adsorbate-free Pt (111) facet, N atom (in H3N2; bonded to H and N, and to 2 Pt of the surface) of the adsorbed product of the step N2H4 → NHNH2* + H* (N2H4 dissociates at a bond to H), 0.94 nm⁻² coverage / PBEsol ΔSCF on r2SCAN+rVV10 geometries (remark: not checked against measurements; the program warned about the relaxation's electronic state; the product may have lower forms) / work-function-corrected N 1s BE shift (adsorbate-free surface Φ added) relative to N bonded to 2 H and N in gas-phase N2H4: -0.48 eV